hydroxylated α-Al2O3(0001), with 5.1 terminal OH and 5.1 bridging OH per nm², surface Al atom (bonded to 6 O; 3.3 Å below the surface's top heavy atom; one of 14 alike) by r²SCAN+rVV10 -> minimum Al–O bond length 1.78 angstrom, longest Al–O bond length 1.98 angstrom